Crystal, Case, Functional, Remark, Adsorption energy (negative if bound) [eV]
AlCl3 on the (101) surface of α-cristobalite SiO2 carrying 4.9 Cl atoms per nm², "coverage 0.61 per nm², intact", CCSD(T)-corrected RPA+rSE//r²SCAN+rVV10, "not checked against measurements; counts from the monomer, though the vapour can be largely dimers", -0.58